| Compound | System | Theory | Remark | Result |
|---|---|---|---|---|
| aqueous oxidation of the Si-H bond of Si-H at a corner of a ten-atom cage cut from silicon and capped with H, as on a (111) face (a cluster model of silicon) by H2O2 | 3 additional explicit water molecules, 1 M etchant, stepwise oxidation | r2SCAN-D4/SMD//B3LYP-D4 | this method missed its lab check; in ωB97M-V/SMD it lies below a neighboring minimum, so is no barrier from that side | G_rel of the 1st TS (Si–O formation with 2-fold H transfer, 25 °C, separated reactants as reference) 88.0 kJ/mol |
| Si–H bond scission in SiF3-H by F⁻(aq) | 1 M etchant, 3 more waters treated explicitly, associative channel | ωB97M-V/SMD//B3LYP-D4 | this method missed its lab check; no saddle was found, so a constrained structure stands in for it | ΔG‡(TS1) vs. separated reactants (Si–F formation, 25 °C) 30.8 kJ/mol |
| aqueous reaction SiF3-N(SiH3)2 + HF2⁻ (Si–N scission, SiN_x cluster model) | 1 M etchant, 3 more waters treated explicitly, associative channel | ωB97M-V/SMD//B3LYP-D4 | this method missed its lab check; in ωB97M-V/SMD it lies below a neighboring minimum, so is no barrier from that side | ΔG_TS1 referenced to the separate reactants (Si–F bond making and H transfer, T = 25 °C) 22.1 kJ/mol |
| the aqueous cleavage of the Si-O bond of SiH-O at a corner of the cage Si4O6, whose other corners bear H (a cluster model of hydrogen silsesquioxane) by HF2⁻ | 3 further explicit waters, etchant at 1 mol/L, associative path | ωB97M-V/SMD//B3LYP-D4 | this method missed its lab check; no saddle was found, so a constrained structure stands in for it | ΔG‡(TS1) vs. separated reactants (Si–F formation, 25 °C) 32.5 kJ/mol |
| the aqueous cleavage of the Ge-H bond of GeH(SiH3)F-H (a cluster model of SiGe) by HF2⁻ | 3 further explicit waters, etchant at 1 mol/L, associative path | ωB97M-V/SMD//B3LYP-D4 | this method missed its lab check; no saddle was found, so a constrained structure stands in for it | ΔG‡(TS1) vs. separated reactants (Ge–F formation, 25 °C) 28.0 kJ/mol |
| aqueous SiF3-OSi(OH)F2 + H3PO4 reaction (Si–O cleavage, SiO2 cluster model) | 1 M etchant, 3 more waters treated explicitly, associative channel | ωB97M-V/C-PCM//B3LYP-D4 | this method missed its lab check; the vibrations don't confirm a saddle | ΔG_TS1 referenced to the separate reactants (Si–O bond making and H transfer, T = 25 °C) 38.7 kJ/mol |
| OH⁻-mediated Si–O bond scission in the SiO2 model cluster Si(OSiH3)2F-OSiH3 in water | 1 M etchant, 3 more waters treated explicitly, associative channel | r2SCAN-D4/SMD//B3LYP-D4 | this method missed its lab check; no saddle was found, so a constrained structure stands in for it | ΔG‡(TS1) vs. separated reactants (Si–O formation, 25 °C) 39.3 kJ/mol |
| splitting of Si(OH)2F-OSiH3 (SiO2 model cluster) at the Si–O bond by H2O2 (its O–O bond remaining unbroken) under aqueous conditions | 1 M etchant, 3 more waters treated explicitly, associative channel | ωB97M-V/SMD//B3LYP-D4 | this method missed its lab check; in ωB97M-V/SMD it lies below a neighboring minimum, so is no barrier from that side | ΔG_TS1 referenced to the separate reactants (Si–O bond making and H transfer, T = 25 °C) 48.7 kJ/mol |